r²SCAN gives AcCd2BiO6 (space group R3, rhombohedral) (R3 chemical order, 40% hetero-pairs) an energy measured from that of the R3 ordering with an unlike-pair fraction of 71% of 32.31 meV atom⁻¹.